First-principles data

PET-OMat-S (machine-learned potential) run on In2AgAuNi (P3m1), -3% axial strain in the [11-20] direction finished: E_strain = 1.302 meV per atom, uniaxial stress (+ tensile, − compressive) = -0.697 GPa
PET-MAD-S 1.6 (machine-learned potential) run on B2PAs (I-42d), +1.6% uniaxial strain along [001] finished: E_strain = 2.539 meV per atom, uniaxial stress (+ tensile, − compressive) = 4.094 GPa
SevenNet-0 (machine-learned potential) run on NaNCO (R3m), biaxially strained by +1.2% in the (0001) plane finished: E_strain = 0.557 meV per atom, average in-plane stress (σ_xx + σ_yy)/2 (tensile > 0) = 0.488 GPa
PBEsol run on Ba2BiTaO6 (C2/m), +2% uniaxial strain along [100] finished: E_strain = 2.937 meV per atom, uniaxial stress (+ tensile, − compressive) = 3.162 GPa
rev-vdW-DF2 run on SnHfS2Te2 (P-3m1), biaxially strained by +1% in the (0001) plane (remark: doubtful) finished: E_strain = 1.647 meV per atom
PET-OMat-S (machine-learned potential) run on chalcopyrite CdGeAs2, biaxially strained by +0.75% in the (110) plane finished: E_strain = 0.910 meV per atom, average in-plane stress (σ_xx + σ_yy)/2 (tensile > 0) = 0.724 GPa
SevenNet-0 (machine-learned potential) run on NiMn7 (Pmmm), biaxially strained by +3% in the (001) plane finished: E_strain = 5.393 meV per atom, average in-plane stress (σ_xx + σ_yy)/2 (tensile > 0) = 2.447 GPa
r2SCAN run on InScK2O4 (P-6m2), ε_biax = +2% in the (0001) plane, all other strains zero finished: E_strain = 9.186 meV per atom, average in-plane stress (σ_xx + σ_yy)/2 (tensile > 0) = 5.293 GPa
PET-OMat-S (machine-learned potential) run on Al3Sc2SiGe (P-1), biaxially strained by +1.5% in the (001) plane finished: E_strain = 4.359 meV per atom, average in-plane stress (σ_xx + σ_yy)/2 (tensile > 0) = 2.554 GPa
r2SCAN run on BiIn2S4 (Imma), ε = +4.5% along [010], all other strain components zero finished: E_strain = 10.89 meV per atom, uniaxial stress (+ tensile, − compressive) = 2.835 GPa
PBEsol run on Ag5PO4F2 (Amm2), -1.5% axial strain in the [100] direction finished: E_strain = 0.683 meV per atom, uniaxial stress (+ tensile, − compressive) = -1.096 GPa
r2SCAN run on HgCu2SiO4 (Pmn21), ε = -2.25% along [010], all other strain components zero finished: E_strain = 2.726 meV per atom, uniaxial stress (+ tensile, − compressive) = -2.789 GPa
r2SCAN run on TlSe-type In0.5Ga0.5Se, ε = +2.4% along [110], all other strain components zero finished: E_strain = 1.948 meV per atom, uniaxial stress (+ tensile, − compressive) = 0.971 GPa
PBEsol run on ordered W0.5Mo0.5O3, 2D slab, biaxially strained in plane by +2% (remark: doubtful: the cell isn't fully relaxed) finished: E_strain = 8.617 meV per atom, mean in-plane 2D stress (positive = tensile) = 4.048 N/m
r²SCAN+D3(BJ) run on AlAgSe2 (P-4m2), biaxially strained by +1.5% in the (001) plane finished: E_strain = 2.113 meV per atom, average in-plane stress (σ_xx + σ_yy)/2 (tensile > 0) = 0.944 GPa
PBEsol run on Te (P3121), +1.8% [11-20]/[1-100] shear strain finished: E_strain = 0.661 meV per atom, shearing stress (τ) = 0.366 GPa
PET-OMAD-S (machine-learned potential) run on NbGeO4 (Cmmm), ε_biax = +2% in the (001) plane, all other strains zero finished: E_strain = 13.06 meV per atom, average in-plane stress (σ_xx + σ_yy)/2 (tensile > 0) = 9.343 GPa
PET-OMAD-S (machine-learned potential) run on TaCu6Al5 (Cmmm), +1.6% biaxial strain in the (001) plane finished: E_strain = 2.277 meV per atom, average in-plane stress (σ_xx + σ_yy)/2 (tensile > 0) = 1.768 GPa
MEAM (force field) run on Co7Cr (P4/mmm), biaxially strained by +1.5% in the (001) plane finished: E_strain = 4.104 meV per atom, average in-plane stress (σ_xx + σ_yy)/2 (tensile > 0) = 3.864 GPa
MACE-MPA-0 (machine-learned potential) run on delafossite AgAlO2 (R-3m), -2.4% uniaxial strain along [1-100] finished: E_strain = 5.296 meV per atom, uniaxial stress (+ tensile, − compressive) = -6.242 GPa
PBEsol run on Hf2GeSiO8 (I-4), +0.5% biaxial strain in the (001) plane finished: E_strain = 0.693 meV per atom, average in-plane stress (σ_xx + σ_yy)/2 (tensile > 0) = 2.533 GPa
rev-vdW-DF2 run on MoS2 (P-6m2), biaxially strained by -1.5% in the (0001) plane finished: E_strain = 7.128 meV per atom, average in-plane stress (σ_xx + σ_yy)/2 (tensile > 0) = -4.188 GPa
r2SCAN run on Mo3Ti4 (C2/m), biaxially strained by +3% in the (100) plane finished: E_strain = 16.61 meV per atom, average in-plane stress (σ_xx + σ_yy)/2 (tensile > 0) = 5.635 GPa
r2SCAN run on BiSnInAg3 (R3), +1.5% [0001]/[1-100] shear strain (remark: doubtful: the cells may differ in a second way, such as a distortion that only some of them made, so their differences needn't come from the stated change) finished: E_strain = -0.529 meV per atom, shearing stress (τ) = -0.090 GPa